compound & space group & theory & remark & formation energy [eV/atom] & experiment \\
\hline
B₂AlP₂As & No. 156 & MACE-MPA-0 (machine-learned potential) & doubtful: it relaxed to a cell whose proportions differ from the given one's by over 8% & -0.09 & - \\
niobium hemicarbide & No. 164 & r2SCAN & - & -0.62 & Nb2C (phase not stated): formation enthalpy -45.4 kcal/mol (298 K) \\
ordered InP₀.₅As₀.₅ & No. 166 & LDA & doubtful: it includes the strain energy of another functional's geometry & -0.06 & - \\
NiCuAl2 & P4/mmm & PBEsol & - & -0.45 & - \\
RuCuAl₄ & No. 97 & RPBE & doubtful: it includes the strain energy of another functional's geometry & -0.30 & - \\
cadmium(II) telluride & - & BLYP & - & -0.48 & formation enthalpy -92.5 kJ/mol (single crystal, 298 K) \\
SrPt₂ & No. 227 & SevenNet-0 (machine-learned potential) & - & -0.86 & - \\
PtCu2Al & Fm-3m & r2SCAN & - & -0.37 & - \\
CsRb₂I₃ & No. 164 & PBE & - & -1.60 & - \\
AgCuSn₃ & No. 156 & AM05 & doubtful: it includes the strain energy of another functional's geometry & 0.07 & - \\
Ti₂InN MAX phase & - & PET-OMat-S (machine-learned potential) & - & -1.11 & - \\
NaCdSi & No. 129 & PBEsol & - & 0.10 & - \\
CuZnSTe & No. 160 & WC & doubtful: it includes the strain energy of another functional's geometry & -0.24 & - \\
ZrTaCN & No. 123 & LDA & - & -1.38 & - \\
Ta₂W₃ & No. 166 & PET-OMat-S (machine-learned potential) & - & -0.10 & - \\
YHg & No. 221 & revPBE & - & -0.85 & - \\
Ti₂Cd & No. 139 & PBEsol & - & -0.10 & - \\
ordered Li₂Se₀.₇₅S₀.₂₅ & No. 221 & PET-OMat-S (machine-learned potential) & - & -1.29 & - \\
Cu₃AgI₄ & No. 215 & PET-OMAD-S (machine-learned potential) & - & -0.25 & - \\
Na₂F & No. 164 & PET-MAD-S 1.6 (machine-learned potential) & - & -1.85 & - \\
ordered Sn₀.₂₅Si₀.₇₅ & No. 42 & LDA & - & 0.19 & - \\
MgZn₂Te₃ & No. 156 & PBEsol & - & -0.52 & - \\
Pb₂SnS₃ & No. 139 & r2SCAN & - & -0.58 & - \\
Pt₂CuAl & No. 119 & PBEsol & - & -0.55 & - \\
Ni₂AgIn & No. 225 & LDA & - & -0.02 & - \\
rock-salt zirconium(IV) carbide & No. 225 & PBEsol & - & -0.94 & formation enthalpy -47.7 kcal/mol, or -1.03 eV/atom (298 K) \\
MoW2 & Immm & MS2 & doubtful: it includes the strain energy of another functional's geometry & 0.40 & - \\
CuRu₃ & No. 123 & PBE & - & 0.23 & - \\
LiLa₃ & No. 221 & AM05 & - & 0.16 & - \\
TiHfCN & P3m1 & PET-MAD-S 1.6 (machine-learned potential) & - & -1.36 & - \\
TaMo & No. 221 & MACE-MPA-0 (machine-learned potential) & - & -0.19 & - \\
RhNiTi₂ & No. 123 & MACE-MPA-0 (machine-learned potential) & - & -0.56 & - \\